1. [MoO(NH2OH)(OH)3(H2O)] in aqueous solution, octahedral, doublet, ligand bound by 1 O on N, protonated at amine N; ligand, in any protonation state: hydroxylamine: B3LYP-D4/C-PCM with 12 explicit outer waters mean bond length from Mo to the ligand's O on N 2.043 Å, mean bond length from Mo to oxo 1.697 Å, mean bond length from Mo to hydroxide 1.981 Å, mean bond length from Mo to water 2.599 Å, number of hydrogen bonds donated to the outer waters 5, number of hydrogen bonds accepted from the outer waters 6